Simulation summary

[PBEsol] Mg4HfTiO8 (space group P222_1, no. 17): calculated smallest direct gap = 3.639 eV
[LDA] GeZnO2 (space group P4mm, no. 99): calculated smallest direct gap = 1.815 eV
[HSE06@PBE] BaPbSn2O6 (space group P4/mmm, no. 123), -1.6% uniaxial strain parallel to [110]: calculated smallest direct gap = 3.585 eV
[HSE06] AlBN2 (space group P3m1), -1.5% biaxial strain in the (0001) plane: calculated smallest direct gap = 6.588 eV